Calculated properties

With r2SCAN+rVV10, we obtain for C14H10BrN3O3S (P-1) a mean C Bader volume of 10.0 Å³, a mean H Bader volume of 5.6 Å³, a mean O Bader volume of 17.0 Å³, a mean N Bader volume of 11.1 Å³, a mean S Bader volume of 28.7 Å³ and a mean Br Bader volume of 36.6 Å³.